GaSe(0001) (P6₃/mmc) covered by rhombohedral Al₂O₃(0001); r2SCAN+rVV10 with HSE06 band edges; valence offset (film less substrate): -2.32 eV; conduction offset (film less substrate): 4.08 eV